DFT results

formula; space group; theory; result
ErAgSn; P63mc; r2SCAN; "mean Bader charge (Er) 1.58 e; mean Bader charge (Ag) -0.79 e; mean Bader charge (Sn) -0.78 e"
Ti4CSb2N; P-3m1; r2SCAN; "mean Bader charge (Ti) 1.48 e; mean Bader charge (C) -2.10 e; mean Bader charge (Sb) -0.94 e; mean Bader charge (N) -1.93 e"
Lu2SiO5; P21/c; r2SCAN; "mean Bader charge (Lu) 2.24 e; mean Bader charge (Si) 3.31 e; mean Bader charge (O) -1.56 e"
K2AcNpO6; P21/c; r2SCAN; "mean Bader charge (K) 0.86 e; mean Bader charge (Ac) 2.31 e; mean Bader charge (Np) 2.93 e; mean Bader charge (O) -1.16 e"
LaMgAl; P63/mmc; r2SCAN; "mean Bader charge (La) 0.98 e; mean Bader charge (Mg) 1.03 e; mean Bader charge (Al) -2.01 e"
InGa2I3; I4/mmm; r²SCAN+rVV10; "mean Bader charge (In) 0.61 e; mean Bader charge (Ga) 0.56 e; mean Bader charge (I) -0.58 e"
MnFe2Ni; I4/mmm; r2SCAN; "mean Bader charge (Mn) 0.45 e; mean Bader charge (Fe) 0.06 e; mean Bader charge (Ni) -0.56 e"
La2Mg4RhCu; Amm2; r2SCAN; "mean Bader charge (La) 1.09 e; mean Bader charge (Mg) 0.94 e; mean Bader charge (Rh) -3.34 e; mean Bader charge (Cu) -2.60 e"
Ca4InGe3; Pmm2; r2SCAN; "mean Bader charge (Ca) 1.36 e; mean Bader charge (In) -1.14 e; mean Bader charge (Ge) -1.43 e"
NaCaAcBr6; P-31c; r²SCAN+rVV10; "mean Bader charge (Na) 0.89 e; mean Bader charge (Ca) 1.56 e; mean Bader charge (Ac) 2.18 e; mean Bader charge (Br) -0.77 e"
MnFeAl; P4/nmm; r2SCAN; "mean Bader charge (Mn) -0.15 e; mean Bader charge (Fe) -0.66 e; mean Bader charge (Al) 0.81 e"
LaMgPtZn2; Imm2; r2SCAN; "mean Bader charge (La) 1.54 e; mean Bader charge (Mg) 1.50 e; mean Bader charge (Pt) -1.85 e; mean Bader charge (Zn) -0.59 e"
In14SnSb; Amm2; r2SCAN; "mean Bader charge (In) 0.04 e; mean Bader charge (Sn) -0.04 e; mean Bader charge (Sb) -0.50 e"
ScSe; P-6m2; r2SCAN; "mean Bader charge (Sc) 1.48 e; mean Bader charge (Se) -1.48 e"
NiPdNbTe3; P21/m; r²SCAN+rVV10; "mean Bader charge (Ni) -0.05 e; mean Bader charge (Pd) -0.39 e; mean Bader charge (Nb) 1.31 e; mean Bader charge (Te) -0.29 e"
YPdPt2Si2; P-3m1; r2SCAN; "mean Bader charge (Y) 1.88 e; mean Bader charge (Pd) -0.20 e; mean Bader charge (Pt) -1.79 e; mean Bader charge (Si) 0.95 e"
GaAl2; Fddd; r2SCAN; "mean Bader charge (Ga) -0.82 e; mean Bader charge (Al) 0.41 e"
Rb2LiCdBr5; Cmc21; r²SCAN+rVV10; "mean Bader charge (Rb) 0.84 e; mean Bader charge (Li) 0.90 e; mean Bader charge (Cd) 1.09 e; mean Bader charge (Br) -0.73 e"
Mg2HfRh4Ga; P4/mmm; r2SCAN; "mean Bader charge (Mg) 1.59 e; mean Bader charge (Hf) 1.65 e; mean Bader charge (Rh) -1.31 e; mean Bader charge (Ga) 0.41 e"
Y5Ni2Au; I4/mcm; r2SCAN; "mean Bader charge (Y) 1.34 e; mean Bader charge (Ni) -2.03 e; mean Bader charge (Au) -2.61 e"
CeS2Cl2; C2/m; r²SCAN+rVV10; "mean Bader charge (Ce) 2.04 e; mean Bader charge (S) -0.38 e; mean Bader charge (Cl) -0.63 e"
NbW2Se2S4; R3m; r²SCAN+rVV10; "mean Bader charge (Nb) 1.43 e; mean Bader charge (W) 1.49 e; mean Bader charge (Se) -0.72 e; mean Bader charge (S) -0.74 e"
Ta4GaSiC2; P-6m2; r2SCAN; "mean Bader charge (Ta) 1.41 e; mean Bader charge (Ga) -0.71 e; mean Bader charge (Si) -0.96 e; mean Bader charge (C) -1.99 e"
TiNbAlC; P-6m2; r2SCAN; "mean Bader charge (Ti) 1.45 e; mean Bader charge (Nb) 1.06 e; mean Bader charge (Al) -0.57 e; mean Bader charge (C) -1.93 e"